DFT results

According to DFT-r2SCAN, KNa$_{2}$Au$_{3}$AsP (No. 160) has an elastic-constant Debye temperature T$_{D}$ of 163.8 K. At the DFT-r2SCAN level, a substitutional Mn impurity at the Co site in Fe$_{3}$Co$_{4}$Al (No. 123) (1 out of 16) shows a near-Fermi-level density of states (DOS, window half-width ≈ 0.4 eV) of 0.317 states/eV per atom, a spin polarization near E$_{F}$ of 2.17 %, a net spin magnetisation per cell of 59.39 μB and a largest on-site spin moment of 2.978 μB.